With r2SCAN, we obtain for C diffusion within the Σ5 symmetric tilt grain boundary with (210) boundary plane and [001] tilt axis in fcc Cu (remark: this method missed its lab check) an interstitial C migration energy along [001] of 0.60 eV and an interstitial C migration energy along [1-20] of 0.92 eV.

Calculations on interphase-boundary diffusion of C along the coincidence-matched Cu(111)/Ti(0001) interface (matched at 4:3 surface cells, rotated by 30°, Ti strained by -0.6% and -0.6%) with r2SCAN (remark: this method missed its lab check; an idealized interface; the defect probably lies lower away from the interface) yield an interstitial C migration energy along [-101] of 0.32 eV and an interstitial C migration energy along [1-21] of 0.32 eV.